First-principles data

HZO (space group Pc, #7), W(Hf)-Si(Hf) complex, polar orthorhombic phase, Hf and Zr in alternate (001) planes, charge +1, spin 1/2, about C1 symmetry, nucleus: W with 7 O at 1.87 to 2.36 Å, part of the defect and with the most spin | DD-PBE0 on HSE06 geometries | net spin on the atom (in its Voronoi cell): 0.743 electrons